{"formula": "La+Ta co-substituted Hf0.5Zr0.5O2 with the tetragonal P42/nmc structure (cation-site fractions: 6.25% La, 6.25% Ta)", "case": "clamped to the polar phase's (001) plane at +2% biaxial strain, in its own lowest orientation, one quasi-random Hf14Zr14La2Ta2O64 cell", "xc": "r2SCAN+rVV10", "remark": "the tetragonal cell is distorted, and is tetragonal only on average", "effective CN of Ta": 5.6, "mean bond distance of Ta to its bonded neighbours [Å]": 1.988, "effective CN of O": 3.1, "mean bond distance of O to its bonded neighbours [Å]": 2.122}